DFT results

| Crystal | System | Theory | Remark | Result |
|---|---|---|---|---|
| 5-layer WSe₂ with AbA BcB AbA CaC AbA stacking | anion positions in capital letters, lowest atomic plane first | optB86b-vdW | not checked against measurements | vacuum-aligned VBM (upper-side vacuum) -5.039 eV; E_CBM − E_vac (top side) -3.966 eV |
| van der Waals stack of 7 WS₂ sheets in the order AbA, BcB, CaC, AbA, BcB, CaC, AbA | anion positions in capital letters, lowest atomic plane first | rev-vdW-DF2 with spin-orbit coupling | not checked against measurements | E_VBM(Γ) − E_vac (top side) -5.447 eV; contribution of layer 1 from the bottom to the valence band maximum 0.00 %; contribution of layer 2 from the bottom to the valence band maximum 0.00 %; contribution of layer 3 from the bottom to the valence band maximum 2 %; contribution of layer 4 from the bottom to the valence band maximum 9 %; contribution of layer 5 from the bottom to the valence band maximum 29 % |
| multilayer MoS₂ (layers: 5, stacking: AbA CaC AcA CaC AbA) | anion positions in capital letters, lowest atomic plane first | LDA | not checked against measurements | vacuum-aligned VBM (upper-side vacuum) -5.512 eV; E_CBM − E_vac (top side) -4.705 eV |